intermetallic ThGa2 (#191) by r2SCAN meta-GGA => density of states at the Fermi level 0.19 per eV per atom
intermetallic Mn2Pt9In (#123) by r2SCAN meta-GGA => orbital-resolved DOS at EF for Mn 3d (eV⁻¹ per Mn atom) 0.26, orbital-resolved DOS at EF for Pt 5d (eV⁻¹ per Pt atom) 0.84, orbital-resolved DOS at EF for In 5s (eV⁻¹ per In atom) 0.12, orbital-resolved DOS at EF for In 5p (eV⁻¹ per In atom) 0.11